{"compound": "Hf2CoAs", "space_group": "P21/m", "method": "r2SCAN meta-GGA", "calculated energy band gap [eV]": 0.00}
{"compound": "Hg2O5Re", "space_group": "#2", "method": "G0W0 with spin-orbit coupling", "calculated energy band gap [eV]": 2.92}
{"compound": "InGeTe3", "space_group": "P-31m", "method": "DD-r2SCANH with spin-orbit coupling", "calculated energy band gap [eV]": 0.85}
{"compound": "GeTeZr2", "space_group": "#194", "method": "r2SCAN+rVV10", "calculated energy band gap [eV]": 0.00}